Computed values

According to BLYP, IrCuHg₂ [P4/mmm, No. 123] has a computed bandgap of 0.00 eV.